Computed values

Compound & Space group & Theory & Absorptive part ε2 of the interband dielectric function averaged from 800 to 2500 nm \\
\hline
Ba₂MgAu₇ & P4̄m2 & r²SCAN & 31 \\